Formula	Symmetry	System	Theory	Result
ZrSi5N8	I-4	-	GW (G0W0@r²SCAN)	calculated band gap 4.72 eV
Zn2Sn2BiAsSb2	P1	+1.2% uniaxial strain parallel to [001]	PBEsol	density of states within about 0.2 eV of the Fermi level 0.047 states/eV per atom; energy relative to the unstrained cell 0.800 meV/atom; uniaxial stress, positive in tension 0.742 GPa